oxygen interstitial near the heterointerface of an amorphous Al2O3 film on amorphous InGa3Zn2O8, host a-InGa3Zn2O8, depth from interface 2: 6.9 Å, bonded neighbors: 2 O at q = +2, 1 Ga and 2 In at q = -2 | HSE06 (remark: one site in one model; the defect moves or rebonds away from this site; its depth differs with its charge) | net spin magnetic moment in charge state -2 0.00 μB | nearest-neighbour distance of the O atom (O–Ga), q = -2 1.825 Å | IAO charge on the oxygen atom (q = -2) -0.80 e
wurtzite GaN (P63mc), B on Ga's site next to interstitial Be, charge +2, Cs symmetry, atom: the defect's B, with 3 N and 1 Be as neighbours | r²SCAN | on-site force constant along the stiffest axis (all other atoms fixed) 37.5 eV/Å² | middle eigenvalue of the on-site force-constant matrix with all other atoms held fixed 18.5 eV/Å² | lowest eigenvalue of the single-atom Hessian (all other atoms frozen) 15.1 eV/Å²
a-InGaZnO (In:Ga:Zn = 3:2:1), O atom (bonded to 3 In and 1 Ga; 2.68 Å from the defect) at an O vacancy holding two H (charge +2; as one H on metal and a hydroxyl; the missing O was bonded to 3 In and 1 Ga; nearest metals In at 2.1 Å, In at 2.2 Å, Ga at 2.4 Å, In at 2.4 Å and Ga at 3.7 Å) | HSE06 on r2SCAN geometries (remark: such values missed their lab check; a learned potential made the glass) | C_Q(¹⁷O) 2.58 MHz
4H-SiC (P63mc), S on C's site next to vanadium (V, which isn't a vacancy) on Si's site, 4H polytype, charge +1, spin 1, on the quasi-cubic site of C and the quasi-cubic site of Si, about C3v symmetry, nucleus: C with 4 Si at 1.87 to 1.89 Å, 4.05 Å from the atom with the most spin, mean of 6 alike | r2SCAN on HSE06 geometries | spin density integrated over the atom's Voronoi cell 0.007 electrons